| formula | case | method | remark | quadrupole coupling C_Q of ⁷¹Ga [MHz] | field-gradient asymmetry η |
|---|---|---|---|---|---|
| non-crystalline InGaZnO4 formed by cooling at 3 kelvin per picosecond | Ga atom (bonded to 4 O; 3.10 Å from the defect) at interstitial H (charge +1; as a hydroxyl; nearest metals Zn at 2.4 Å, In at 2.6 Å, In at 2.7 Å, Zn at 2.9 Å and Zn at 3.0 Å) | r2SCAN | such values missed their lab check; a learned potential made the glass | 12.9 | 0.87 |